formula	symmetry	functional	result
zirconium iron germanide (Zr2Fe3Ge)	P6_3/mmc	r2SCAN	EFG Vzz (Ge) -1.75 ×10²¹ V/m²; quadrupole asymmetry parameter for germanium 0.00; modulus of the germanium nuclear quadrupole coupling e²Qq/h 8.31 MHz; Ge NQR frequency ν_NQR (highest line) 1.39 MHz
Cu3TaTeSe2S	Cm	r2SCAN	EFG Vzz (Ta) 4.59 ×10²¹ V/m²; quadrupole asymmetry parameter for tantalum 0.71; modulus of the tantalum nuclear quadrupole coupling e²Qq/h 352 MHz; Ta NQR frequency ν_NQR (highest line) 71.4 MHz; EFG Vzz (Te) -7.74 ×10²¹ V/m²; quadrupole asymmetry parameter for tellurium 0.24